First-principles data

[LDA+SOC] tetragonal MnAu intermetallic in P4/mmm, #123: DOS within ~0.4 eV of EF = 0.682 states/eV per atom, maximum site-projected spin moment = 3.716 μ_B, maximum on-site orbital magnetic moment (absolute value) = 0.017 μ_B [observed: ordered moment = 3.5 μB (distorted CsCl type, for Mn)]
[r2SCAN+rVV10] orthorhombic Ta2MoCN2 in Ama2, #40: DOS within ~0.4 eV of EF = 0.195 states/eV per atom
[HSE06] Zn2Ga2Sn2Bi5Sb in C2: DOS within ~0.4 eV of EF = 0.102 states/eV per atom, E_mix (ref. ZnGaSnSb3 and ZnGaSnBi3, both Imm2) = -1.821 meV atom⁻¹
[r2SCAN+SOC] tetragonal lanthanum scandium indium nitride (La5ScIn2N2) in I4/mmm, #139: DOS within ~0.4 eV of EF = 0.504 states/eV per atom
[r2SCAN] hexagonal BaPt4Au intermetallic in P-6m2, #187: DOS within ~0.4 eV of EF = 0.634 states/eV per atom, highest phonon frequency at q = 0 for the cell used in the calculation = 194.8 cm-1, E_mix (ref. BaPt5 and BaAu5, both P6/mmm) = -8.689 meV atom⁻¹
[v2-sregTM] orthorhombic SnGe8Pb3 in Pmm2, #25: DOS within ~0.4 eV of EF = 0.163 states/eV per atom
[rVV10] trigonal HfNb3S6Te2 in P3m1, #156: DOS within ~0.4 eV of EF = 0.654 states/eV per atom
[PBEsol] Mn2Al2SiGe in Imma: DOS within ~0.4 eV of EF = 0.535 states/eV per atom, spin polarisation near the Fermi level = -43.29 %, Hill-averaged shear modulus GH = 69.93 GPa, polycrystalline Young's modulus (Hill) = 180.7 GPa, highest phonon frequency at q = 0 for the cell used in the calculation = 391.3 cm-1, maximum site-projected spin moment = 1.607 μ_B
[r2SCAN] rhombohedral titanium cobalt platinum germanide (Ti3Co2PtGe3) in R32, #155: DOS within ~0.4 eV of EF = 0.511 states/eV per atom, spin polarisation near the Fermi level = -11.47 %, highest phonon frequency at q = 0 for the cell used in the calculation = 295.7 cm-1, maximum site-projected spin moment = 1.064 μ_B, E_mix (ref. TiPtGe and TiCoGe, both P-6m2) = -12.29 meV atom⁻¹
[PBEsol] cubic magnesium silver platinum antimonide (Mg4Ag3PtSb4) in P-43m, #215: DOS within ~0.4 eV of EF = 0.216 states/eV per atom, highest phonon frequency at q = 0 for the cell used in the calculation = 240.5 cm-1
[LDA] tetragonal In2PTe in P4/mmm, #123: DOS within ~0.4 eV of EF = 0.288 states/eV per atom
[LDA (VWN)] trigonal Ca3YAl8 intermetallic in P3m1, #156: DOS within ~0.4 eV of EF = 0.534 states/eV per atom
[HSE06] orthorhombic calcium gold silicide (CaAu2Si2) in Fmmm, #69: DOS within ~0.4 eV of EF = 0.244 states/eV per atom
[r2SCAN] tetragonal cobalt nickel palladium silicide (Co4NiPd3Si4) in I-42m, #121, at the lattice parameters of Pt4NiPd3Si4: DOS within ~0.4 eV of EF = 0.424 states/eV per atom, spin polarisation near the Fermi level = -10.40 %, maximum site-projected spin moment = 1.585 μ_B
[HSE06] monoclinic Si5C in Cm, #8: DOS within ~0.4 eV of EF = 0.039 states/eV per atom
[HSE06] bismuth-IV: DOS within ~0.4 eV of EF = 0.473 states/eV per atom
[r2SCAN+SOC] HfZr3Ru4Sb4 in P-43m: DOS within ~0.4 eV of EF = 1.049 states/eV per atom, E_mix (ref. HfRuSb and ZrRuSb, both F-43m) = -0.258 meV atom⁻¹
[LAK] orthorhombic MgTiRuIr intermetallic in Imm2, #44: DOS within ~0.4 eV of EF = 0.624 states/eV per atom
[LDA] rhombohedral Ni6In5Sn intermetallic in R32, #155, [0001]–[1-100] shear strain: +1.5%: DOS within ~0.4 eV of EF = 0.551 states/eV per atom
[r2SCAN+SOC] orthorhombic Ca2MgZnGa4Al2 in C222, #21: DOS within ~0.4 eV of EF = 0.219 states/eV per atom, E_mix (ref. CaMgGa2Al and CaZnGa2Al, both I-4m2) = 6.123 meV atom⁻¹
[r2SCAN+rVV10] tetragonal ordered Zr2Si0.75Ge0.25 in P422, #89: DOS within ~0.4 eV of EF = 0.493 states/eV per atom
[BEEF-vdW] triclinic Sn5PbC4Ge2 in P1, #1: DOS within ~0.4 eV of EF = 0.122 states/eV per atom, E_mix (ref. Pb3C2Ge and Sn3C2Ge, both Imm2) = 4.417 meV atom⁻¹
[r2SCAN] triclinic Fe4GaZn intermetallic in P-1, #2: DOS within ~0.4 eV of EF = 0.401 states/eV per atom, spin polarisation near the Fermi level = -17.37 %, highest phonon frequency at q = 0 for the cell used in the calculation = 285.3 cm-1, maximum site-projected spin moment = 2.604 μ_B
[r2SCAN] cubic magnesium indium gallium sulfide (MgInGa4S8) in F-43m, #216, uniaxially strained by -1% along [111]: DOS within ~0.4 eV of EF = 0.180 states/eV per atom, strain energy Es = 0.607 meV atom⁻¹, uniaxial stress σ (positive in tension) = -0.989 GPa